First-principles data

According to DFT-PBE, Cd1 Ge1 O4 Zn1 (space group No. 74) (with the lattice vectors of CdZnSnO$_{4}$) has an orientationally averaged effective hole mass (harmonic average) of 1.206 mₑ.
According to r²SCAN+rVV10, Hg1 S2 Sn1 (space group No. 160) (with the lattice vectors of PbHgS$_{2}$) has an orientationally averaged effective hole mass (harmonic average) of 0.835 mₑ.
According to PW91, As2 Be1 La2 Te1 (space group No. 187) has an orientationally averaged effective hole mass (harmonic average) of 0.446 mₑ.
According to DFT-PBEsol, Ba1 O6 Sr1 Ti2 (space group No. 38) (biaxial ε$_{∥}$ = -0.5%, (010) plane) has an orientationally averaged effective hole mass (harmonic average) of 1.192 mₑ, a strain energy of 0.745 meV/atom and a mean in-plane stress (negative in compression) of -1.808 GPa.
At the DFT-PBE level, Hf1 O6 Pb2 Sn1 (space group No. 99) shows an orientationally averaged effective hole mass (harmonic average) of 0.727 mₑ.
According to DFT-PBE, Ag2 In1 O4 Sc1 (space group No. 164) (remark: doubtful) has an orientationally averaged effective hole mass (harmonic average) of 0.715 mₑ.
According to DFT-PBE, La1 O7 Si2 Y1 (space group No. 5) (with the lattice vectors of YLuSi$_{2}$O$_{7}$) has an orientationally averaged effective hole mass (harmonic average) of 1.415 mₑ.
According to GFN1-xTB (tight binding), C4 Hf1 Si3 (space group No. 156) (remark: doubtful) has an orientationally averaged effective hole mass (harmonic average) of 2.363 mₑ.